r²SCAN gives CdIn$_{5}$La (P4/mmm) an energy of formation of -0.3 eV/atom.
LDA predicts that Al$_{6}$Ge$_{2}$Mn (P$\bar{6}$2m) has a volume of 15 Å³/atom.
mBJ predicts that CdPbSe$_{3}$Sn (P2$_{1}$/m) has a hole mass (harmonic mean over directions) of 0.527 m_e.
MS1 predicts that Au$_{3}$BaNi$_{2}$ (P6/mmm) has a volume of 19 Å³/atom.
PET-OMAD-S (machine-learned potential) gives B$_{2}$BaNa$_{2}$O$_{6}$Sr (Cm) (-2% biaxial strain in the (100) plane) a volume of 12 Å³/atom.
PET-OMat-S (machine-learned potential) gives Ga$_{2}$LaPt$_{2}$ (P4/nmm) (remark: without LO-TO splitting) a top optical phonon of 219 cm-1.
PBEsol gives CoNiRu$_{4}$Ta$_{2}$ (P4/mmm) (-1% uniaxial strain along [001]) (remark: doubtful) an energy relative to the unstrained cell of 0.852 meV/atom.
HSE12s gives C$_{10}$H$_{7}$N$_{3}$ (P$\bar{1}$) a calculated band gap of 3.1 eV.